Computed values

## Lu₂RuNi₃ (R3̄m), (101̄0) biaxial strain, ε = -1.2%
WC results
density of states within about 0.2 eV of the Fermi level: 0.913 states/eV per atom
energy relative to the unstrained cell: 2.976 meV/atom
mean in-plane stress, positive in tension: -3.054 GPa

## ZrPdAl (P63/mmc)
PBEsol results
density of states within about 0.2 eV of the Fermi level: 0.472 states/eV per atom
Drude plasma energy (mean over directions): 4.482 eV
Drude plasma energy (in the basal plane): 3.907 eV
Drude plasma energy (along c): 5.452 eV
resistivity times mean free path, ρλ (mean over directions): 13.92 10⁻¹⁶ Ω m²
resistivity times mean free path, ρλ (in the basal plane): 17.67 10⁻¹⁶ Ω m²

## Ti3AuZn2 (P4mm)
LDA results
density of states within about 0.2 eV of the Fermi level: 0.652 states/eV per atom

## MgLa2Ag (Fm-3m)
PBEsol+SOC results
density of states within about 0.2 eV of the Fermi level: 1.286 states/eV per atom
mean Fermi velocity: 2.915 10⁵ m/s

## LaFe₂ (Fd3̄m)
HSE06 results
density of states within about 0.2 eV of the Fermi level: 0.707 states/eV per atom
spin polarisation near the Fermi level: -23.33 %
largest spin moment on one atom: 2.982 μB

## SrCu5 (F-43m), on the lattice of SrAu5
WC results
density of states within about 0.2 eV of the Fermi level: 0.489 states/eV per atom

## Co₂PdSi₂ (P4/mbm)
LDA results
density of states within about 0.2 eV of the Fermi level: 0.536 states/eV per atom

## ZrTa₂C (Cmmm), (001) biaxial strain, ε = +2%
r2SCAN+SOC results
density of states within about 0.2 eV of the Fermi level: 0.591 states/eV per atom
mean Fermi velocity: 3.481 10⁵ m/s
energy relative to the unstrained cell: 17.13 meV/atom
mean in-plane stress, positive in tension: 8.111 GPa

## CuFeSb (P4/nmm)
PBEsol results
remark: doubtful: two programs disagree under PBEsol
density of states within about 0.2 eV of the Fermi level: 0.525 states/eV per atom

## Zn₂PtAg (P4/mmm)
optB88-vdW results
density of states within about 0.2 eV of the Fermi level: 0.241 states/eV per atom

## cobalt diboride (Pmmn)
PBEsol results
density of states within about 0.2 eV of the Fermi level: 0.641 states/eV per atom

## ordered Hf₀.₅Zr₀.₅S₁.₅Te₀.₅ (P3m1), (0001) in-plane biaxial strain of +1.5%, no out-of-plane cell relaxation
LAK results
density of states within about 0.2 eV of the Fermi level: 0.171 states/eV per atom

## Nb₂MoCo (P4/mmm), uniaxially strained by +3.6% along [001]
HSE06 results
density of states within about 0.2 eV of the Fermi level: 0.547 states/eV per atom
spin polarisation near the Fermi level: 49.24 %
largest spin moment on one atom: 1.910 μB
energy relative to the unstrained cell: 17.25 meV/atom
uniaxial stress, positive in tension: 8.881 GPa

## Sc₂NbZn (P4/mmm), (100) biaxial strain, ε = -1.2%
HSE06 results
density of states within about 0.2 eV of the Fermi level: 0.588 states/eV per atom
mean Fermi velocity: 4.023 10⁵ m/s
energy relative to the unstrained cell: 2.538 meV/atom
mean in-plane stress, positive in tension: -1.776 GPa

## Au₄SrAs₂ (R3̄m)
PBEsol+D3(BJ) results
density of states within about 0.2 eV of the Fermi level: 0.225 states/eV per atom

## Mo₃In (P4/mmm)
r2SCAN results
density of states within about 0.2 eV of the Fermi level: 0.597 states/eV per atom
mean Fermi velocity: 3.485 10⁵ m/s
Drude plasma energy (mean over directions): 3.723 eV
Drude plasma energy (in the basal plane): 3.987 eV
Drude plasma energy (along c): 3.129 eV
resistivity times mean free path, ρλ (mean over directions): 15.20 10⁻¹⁶ Ω m²